Simulation summary

Within LAK + a Boltzmann-Landauer line model, a polycrystalline fcc Rh interconnect line with a 0.5 nm nonconducting liner (trench twice as deep as wide, 295 K, diffuse walls, grains as long as the conductor is wide) (remark: not checked against measurements; some of the line model's inputs missed their lab checks; the functionals differ widely on the bulk resistivity) is found to have a linear resistance (R per unit length) of the line in a 8 nm wide trench of 1380 Ω/μm, a linear resistance (R per unit length) of the line in a 10 nm wide trench of 737 Ω/μm, a linear resistance (R per unit length) of the line in a 15 nm wide trench of 251 Ω/μm, a linear resistance (R per unit length) of the line in a 20 nm wide trench of 122 Ω/μm and a linear resistance (R per unit length) of the line in a 50 nm wide trench of 14.6 Ω/μm. the reactant complex of the gas-phase reaction Hf(MeCp)2(CH3)2 + HOSiH2OSiH2OH → Hf(OSiH2OSiH2OH)(MeCp)2(CH3) + CH4 (singlet; second reactant: a molecular model of a pair of neighbouring silanols; surface modeled: silica) was studied in PBE0-D3(BJ)//ωB97X-D3(BJ) (remark: not checked against measurements), where its H_rel (298 K, separated reactants as zero) equals -32.4 kJ mol⁻¹. HfO₂:Sr (Pca2₁, 3.12% cation-site substitution, 1.56% of O sites vacant for charge balance) ((111) film, ε_xx = ε_yy = +2%, single SQS cell (Hf₃₁SrO₆₃)) was studied in DFT (r2SCAN) (remark: not checked against measurements), where its theoretical bandgap (counting any defect levels) equals 4.24 eV. Si-site Ge in beta-MoSi₂ (μ_i = μ_i(pure element) for every species) was studied in rev-vdW-DF2 with HSE06 band edges (remark: an unsure finite-size correction; not checked against measurements), where its defect formation energy with E_F halfway between the VBM and CBM equals 0.69 eV and its q minimizing the formation energy E_f(q) at E_F = E_g/2 above the VBM equals 0.00 e. the enol form of acetylacetone adsorbed on the clean TiN(100) surface (molecular adsorption, coverage 0.86 nm⁻²) was studied in RPA@PBEsol//r2SCAN+rVV10 (remark: not checked against measurements), where its adsorbate binding energy E_b (more negative = stronger binding) equals -1.72 eV. the dissociative attachment process e + IrCl₃ → Cl + IrCl₂⁻ in the gas phase was studied in PBE0-D3(BJ)//ωB97X-D3(BJ) (remark: not checked against measurements), where its thermochemical reaction threshold ΔE(0 K) equals -0.37 eV. A Ga atom (bonded to 4 O; 3.92 Å from the defect) at an O vacancy (charge +2; the missing O was bonded to 4 Zn; nearest metals Zn at 2.1 Å, Zn at 2.4 Å, Zn at 2.5 Å, Zn at 2.9 Å and Ga at 3.0 Å) in amorphous Ga-Zn oxide (Ga:Zn = 1:2) was studied in LAK on r2SCAN geometries (remark: such values missed their lab check; a learned potential made the glass; includes a lasting rearrangement of the glass), where its ⁷¹Ga QCC (C_Q) equals 22.2 MHz. the dipolar dissociation (DD) channel e⁻ + (COF)₂ → F⁻ + [OCFCO]⁺ + e⁻ (gas phase) (parent molecule: oxalyl fluoride) was studied in CCSD(T)//ωB97X-D3(BJ) (remark: not checked against measurements), where its thermochemical reaction threshold ΔE(0 K) equals 10.29 eV. Within ωB97M-V//PBE0-D3(BJ), the gas-phase reaction Ti(OMe)3(OEt) → Ti(OH)(OMe)3 + C2H4 (remark: not checked against measurements) is found to have a single-step barrier height in enthalpy at 298 K of 265.5 kJ mol⁻¹, a Gibbs free energy of activation at 298 K and 1 bar (one step) of 263 kJ mol⁻¹, a Gibbs free energy of activation at 500 K and 1 bar (one step) of 261 kJ mol⁻¹ and a Gibbs free energy of activation at 700 K and 1 bar (one step) of 259 kJ mol⁻¹. Within DFT (PBEsol), tetragonal Pb₃Sr₂ [P4/mbm] (r2SCAN-optimized geometry) is found to have a ρ₀λ product along a (constant mean free path approximation) of 21.5 ×10⁻¹⁶ Ω m², a ρλ along the c axis at constant λ of 22.2 ×10⁻¹⁶ Ω m² and a resistivity-mean free path product ρλ in the constant-λ approximation (from the orientationally averaged conductivity) of 21.7 ×10⁻¹⁶ Ω m². The reaction MoO2Cl2 → MoO2Cl* + Cl* at a full inhibitor layer of bis(dimethylamino)dimethylsilane (bound by SiMe2(NMe2)2 → SiC6H17N2* + ½ H2; 2.0 per nm²), less one molecule per cell, on clean (110) surface of molybdenum (A = 1.54 nm², P = 10 Pa) was studied in transition-state theory on optB88-vdW//r2SCAN+rVV10 (remark: not checked against measurements; an upper limit; with estimated vibrations), where its log10 of the site-normalized net reaction rate in s⁻¹ at 250 °C, with competing channels neglected equals 4.2, its log10 of the site-normalized net reaction rate in s⁻¹ at 400 °C, with competing channels neglected equals 4.2 and its log10 of the site-normalized net reaction rate in s⁻¹ at 550 °C, with competing channels neglected equals 4.1. Within scalar-relativistic CCSD(T), an isolated Sn⁰–Pt⁰ atom pair (lowest-energy state found, with respect to the isolated atoms) (remark: not checked against measurements; lacks spin-orbit coupling, which matters here) is found to have an energy relative to the separated atoms at R = 1.8 Å of 3.781 eV, an energy relative to the separated atoms at R = 2 Å of -2.127 eV and an energy relative to the separated atoms at R = 2.2 Å of -4.130 eV. Within r2SCAN+rVV10, the reaction O-H* + SiH4 → O-SiH3* + H2 on amorphous SiO2 with 4.1 OH per nm² (1.45 nm² cell) (remark: not checked against measurements; one patch of a glass that a learned potential made; the slab has a lower form) is found to have a ΔE_rxn (separated reactants → adsorbed products) of -0.87 eV, a net reaction energy with reactants and products at infinite separation of -0.84 eV and a by-product desorption energy of 0.03 eV. Within LAK on r2SCAN geometries, an In atom (neighbours O at 2.07, 2.10, 2.11, 2.20 and 2.30 Å; nearest metal Ga at 3.10 Å; 2.27 Å from the defect) at an O vacancy (charge +1; the missing O was bonded to 1 In and 2 Ga; nearest metals Ga at 1.8 Å, Ga at 2.0 Å, In at 2.3 Å, In at 3.3 Å and Ga at 3.5 Å) in amorphous indium-gallium oxide (1:2 In:Ga) (remark: a learned potential made the glass; it may ionize in a larger cell; this form is never the stable one in HSE06) is found to have a local s spin magnetization inside the PAW sphere of 0.006 electrons, an atomic p spin population (PAW sphere) of 0.003 electrons and a net spin of d character in the atom's projector augmented-wave sphere of 0.003 electrons. An In atom (bonded to 6 O; 3.06 Å from the defect) at interstitial H (charge -1; as a hydroxyl; nearest metals Zn at 2.3 Å, Zn at 2.4 Å, In at 2.7 Å, In at 2.7 Å and In at 3.1 Å) in amorphous In-Ga-Zn-O (In:Ga:Zn = 5:1:6) was studied in DFT (r2SCAN) (remark: such values missed their lab check, which had only other elements; a learned potential made the glass; metals trap two of the electrons, and in HSE06 such forms are almost never as stable as charge +1; includes a lasting rearrangement of the glass), where its C_Q(¹¹⁵In) equals -198 MHz and its EFG asymmetry parameter η equals 0.37. Within PBEsol ΔSCF on HSE06 geometries, a Si atom (bonded to 3 O at 1.62 to 1.63 Å and 1 Si at 2.55 Å; 1.3 Å from the defect's centre; 5.3 Å into the amorphous SiO2 from the interface) at an O vacancy (charge 0; 5.5 Å into the amorphous SiO2 from the interface) in a stack of Si(110)–SiO₂ interface (remark: atoms' shifts narrowly missed their lab check; one small model of the interface; the frozen core made Si's shifts 12% too large in test molecules) is found to have a change in the same atom's Si 2p binding energy on introducing the defect of -0.54 eV, an initial-state Si 2p binding energy shift relative to the same atom in the defect-free structure of 0.04 eV and a core-hole screening contribution to the Si 2p shift with respect to the same atom in the absence of the defect of -0.58 eV. Within rev-vdW-DF2, Ir(acac)(CO)₂(ads) on Ir(211) (acac: acetylacetonate) (remark: this method missed its lab check) is found to have an adsorption energy ΔE_ads (exothermic negative) of -4.36 eV and a ΔE_form (ref. Ir(s), CH₄(g), H₂O(g), H₂(g)) of 5.38 eV. an isolated pair of neutral Ga and Ir atoms (lowest electronic state found, spin-unrestricted) was studied in scalar-relativistic r2SCAN, where its ⟨S^2⟩ at 1.4 Å separation equals 0.16, its ⟨S^2⟩ at 1.5 Å separation equals 0.23, its ⟨S^2⟩ at 1.6 Å separation equals 2.02, its ⟨S^2⟩ at 1.8 Å separation equals 2.03, its ⟨S^2⟩ at 2 Å separation equals 2.03 and its ⟨S^2⟩ at 2.2 Å separation equals 2.02. Within PBE0-D3(BJ), the gas-phase reaction InCl2(NH2) → InCl(NH2) + Cl (remark: not checked against measurements) is found to have a bond dissociation enthalpy at 298 K of 369.7 kJ mol⁻¹ and a reaction entropy at a temperature of 298 K and a pressure of 1 bar of 138 J/(mol K). Within r2SCAN+rVV10, the reaction O-H* + HfCp(OMe)3 → O-Hf(C5H5)(OMe)2* + MeOH (HfCp(OMe)3 = (cyclopentadienyl)trimethoxohafnium) on wurtzite-type CoO(0001) surface with a bridging OH coverage of 5.7 nm⁻² (model of the native oxide of Co) (in-plane cell area 1.40 nm²) is found to have a Bader charge of the reacting H atom at the transition state of 0.61 e and a Bader charge of the reacting Hf atom at the transition state of 2.58 e. Within a mean-field microkinetic model on rev-vdW-DF2 (worse than guessing on published processes), thermal ALD of Al3Sc on Al/Sc-terminated Al3Sc(111) from ScCl3, then AlH(CH3)2 (doses: 10 Pa for 2 s then 100 Pa for 10 s, with 5 s purges) (remark: this model missed its lab check; saturation is unsure, as dense layers rebuild the surface; the cycles deposit an excess of the co-reactant's metal, with solid C favoured; the co-reactant alone keeps depositing its own metal) is found to have a net Al deposition per ALD cycle at 400 °C of 290 atoms/nm² and a net Sc deposition per ALD cycle at 400 °C of 0.00 atoms/nm². Within ωB97M-V//PBE0-D3(BJ), the gas-phase reaction SiI2(CH3)2 → SiI(CH3)2 + I is found to have a ΔH_r(T = 298 K) of 314.0 kJ mol⁻¹. HF-mediated Si–N bond breaking with H₃O⁺ participation in the Si(NH₂)₂F-NHSiH₃ cluster model of SiN_x in aqueous media (microsolvated by 3 additional H2O, c(preassociated etchant) = 1 mol/L, associative path) was studied in r2SCAN-D4/SMD//B3LYP-D4 (remark: this method missed its lab check), where its relative Gibbs energy of the pre-reactive complex (25 °C, separated reactants as zero) equals -14.1 kJ mol⁻¹, its relative Gibbs free energy of TS1 (Si-F bond forming and 3 H transfers, 25 °C, separated reactants set to zero) equals -7.2 kJ mol⁻¹, its ΔG(INT1, adduct) at 25 °C relative to separated reactants equals -92.2 kJ mol⁻¹, its Gibbs free energy of TS2 (Si–O bond formation) relative to the separated reactants at 25 °C equals -79.1 kJ mol⁻¹, its G(INT2, adduct) − G(separated reactants) at 25 °C equals -111.6 kJ mol⁻¹ and its Gibbs energy of the third reaction intermediate (adduct) minus the summed Gibbs energies of the individual reactants at 25 °C equals -101.4 kJ mol⁻¹. An O atom (bonded to 1 Al at 1.81 Å, 1 Ga at 1.89 Å and 1 Zn at 1.95 Å; 3.0 Å from the defect's centre; 0.2 Å into the amorphous InGa3Zn2O8 from the interface) at interstitial H (charge +1; 0.7 Å into the amorphous InGa3Zn2O8 from the interface) in a stack of a-Al₂O₃/a-InGa₃Zn₂O₈ stack was studied in HSE06 ΔSCF (remark: atoms' shifts narrowly missed their lab check; one small model of the interface; includes a wider rearrangement of the stack), where its O 1s core-level shift with respect to the mean binding energy in the interior of a-InGa₃Zn₂O₈ without the defect equals 1.01 eV.